Calculated properties

Within DFT (PBE), SnSi3 (tin silicide) (R3m, no. 160) is found to have a crystal density of 3.514 g/cc, an average nearest-neighbor distance ⟨d_NN⟩ of 2.430 angstrom, a unit cell dimension a of 4.071 angstrom, a c of 20.04 angstrom and a Sn-site bond length averaged over the 4 nearest neighbours of 2.567 angstrom.
Within DFT (PBE), simple cubic Ge is found to have a crystal density of 6.055 g/cc, an average nearest-neighbor distance ⟨d_NN⟩ of 2.711 angstrom, a unit cell dimension a of 2.711 angstrom and a Ge-site bond length averaged over the 6 nearest neighbours of 2.711 angstrom. In the lab, Ge (cubic, Fd-3m) shows a density of 5.323 g/cm³ (298 K).
ReSSe (P63mc, no. 186) was studied in PBE+D3(BJ), where its crystal density equals 9.191 g/cc, its average nearest-neighbor distance ⟨d_NN⟩ equals 2.437 angstrom, its unit cell dimension a equals 3.137 angstrom, its c equals 12.60 angstrom and its Re-site bond length averaged over the 6 nearest neighbours equals 2.472 angstrom.
Within DFT-LDA, Ca2TiSnO6 (calcium titanium tin oxide) (P4/mmm, no. 123) is found to have a crystal density of 4.798 g/cc, an average nearest-neighbor distance ⟨d_NN⟩ of 2.074 angstrom, a unit cell dimension a of 3.905 angstrom, a c of 7.779 angstrom and a Ca-site bond length averaged over the 12 nearest neighbours of 2.759 angstrom.
WTeCrMoSe12 (P4, no. 75) was studied in DFT (PBEsol), where its crystal density equals 4.928 g/cc, its average nearest-neighbor distance ⟨d_NN⟩ equals 2.322 angstrom, its unit cell dimension a equals 6.147 angstrom, its c equals 12.55 angstrom and its d_avg (Se site to first-shell neighbours) equals 2.526 angstrom.
Within DFT-LDA, RbYCuN2 (rubidium yttrium copper nitride) (P-4m2, no. 115) is found to have a crystal density of 4.469 g/cc, an average nearest-neighbor distance ⟨d_NN⟩ of 2.343 angstrom, a unit cell dimension a of 3.997 angstrom, a c of 6.186 angstrom and an Y-site bond length averaged over the 4 nearest neighbours of 2.182 angstrom.
Within DFT (PBEsol), YScAlN3 (yttrium scandium aluminum nitride) (Imm2, no. 44) is found to have a crystal density of 4.905 g/cc, an average nearest-neighbor distance ⟨d_NN⟩ of 2.153 angstrom, a unit cell dimension a of 3.142 angstrom, a lattice parameter b of 4.630 angstrom, a c of 9.441 angstrom and an Al-site bond length averaged over the 6 nearest neighbours of 2.189 angstrom.
Ba2BiTaO6 (barium bismuth tantalum oxide) (Pmm2, no. 25) was studied in r2SCAN+rVV10, where its crystal density equals 7.298 g/cc, its average nearest-neighbor distance ⟨d_NN⟩ equals 2.130 angstrom, its unit cell dimension a equals 4.087 angstrom, its lattice parameter b equals 8.025 angstrom, its c equals 5.277 angstrom and its Ba-site bond length averaged over the 6 nearest neighbours equals 2.802 angstrom.
Within DFT (PBE), the Ti-Mo-Cr compound TiMoCr2 (Fm-3m, no. 225) is found to have a crystal density of 7.504 g/cc, an average nearest-neighbor distance ⟨d_NN⟩ of 2.611 angstrom, a unit cell dimension a of 6.031 angstrom and a Cr-site bond length averaged over the 8 nearest neighbours of 2.611 angstrom.
HgCd (R-3m) was studied in DFT (PBE), where its crystal density equals 10.50 g/cc, its average nearest-neighbor distance ⟨d_NN⟩ equals 3.058 angstrom, its unit cell dimension a equals 3.547 angstrom, its c equals 13.62 angstrom and its Cd-site bond length averaged over the 12 nearest neighbours equals 3.303 angstrom.
In2GaAlSb4 (indium gallium aluminum antimonide) (Cm, no. 8) was studied in r2SCAN meta-GGA, where its crystal density equals 5.265 g/cc, its average nearest-neighbor distance ⟨d_NN⟩ equals 2.708 angstrom, its unit cell dimension a equals 14.89 angstrom, its lattice parameter b equals 4.489 angstrom, its c equals 7.795 angstrom and its lattice angle β of the conventional cell equals 99.92 degrees.
Within DFT (PBEsol), La2CoAlO6 (lanthanum cobalt aluminum oxide) (P4/mmm, no. 123) is found to have a crystal density of 7.112 g/cc, an average nearest-neighbor distance ⟨d_NN⟩ of 2.038 angstrom, a unit cell dimension a of 3.773 angstrom, a c of 7.540 angstrom and a Co-site bond length averaged over the 6 nearest neighbours of 1.886 angstrom.
InNaSe (indium sodium selenide) (P4/mmm, no. 123) was studied in DFT (PBE), where its crystal density equals 3.756 g/cc, its average nearest-neighbor distance ⟨d_NN⟩ equals 2.829 angstrom, its unit cell dimension a equals 4.157 angstrom, its c equals 5.546 angstrom and its Se-site bond length averaged over the 6 nearest neighbours equals 2.884 angstrom.
Within r2SCAN meta-GGA, ZrHf3Si8 (zirconium hafnium silicide) (Amm2, no. 38) is found to have a crystal density of 7.221 g/cc, an average nearest-neighbor distance ⟨d_NN⟩ of 2.556 angstrom, a unit cell dimension a of 7.295 angstrom, a lattice parameter b of 3.664 angstrom, a c of 14.65 angstrom and a Hf-site bond length averaged over the 10 nearest neighbours of 2.785 angstrom.
CuNiSeTe (R3m, no. 160) was studied in DFT (PBEsol), where its crystal density equals 7.992 g/cc, its average nearest-neighbor distance ⟨d_NN⟩ equals 2.511 angstrom, its unit cell dimension a equals 3.650 angstrom, its c equals 17.76 angstrom and its Ni-site bond length averaged over the 6 nearest neighbours equals 2.521 angstrom.
the Rb-Mg-Bi compound RbMgBi (P4/nmm, no. 129) was studied in r2SCAN meta-GGA, where its crystal density equals 4.901 g/cc, its average nearest-neighbor distance ⟨d_NN⟩ equals 3.262 angstrom, its unit cell dimension a equals 4.976 angstrom, its c equals 8.723 angstrom and its Rb-site bond length averaged over the 9 nearest neighbours equals 3.869 angstrom.